Zr4RhGe (I422) / DFT-PBEsol / mean atomic volume 19.2 Å³/atom
YZrGe (I4/mmm) / DFT-PBEsol / mean atomic volume 22.1 Å³/atom